Simulation summary

r2SCAN+rVV10 predicts that monoclinic Sr3Ag2Sb4 [C2/m] has a field gradient Vzz (Ag) of 4.65 ×10²¹ V/m² and a field gradient's asymmetry (Ag) of 0.28.

r²SCAN predicts that rhombohedral Ba3YAl8 [R3m] has a reflectance (450 nm) of 56 %, a reflectance (550 nm) of 58 %, a reflectance (633 nm) of 60 % and a reflectance (650 nm) of 61 %.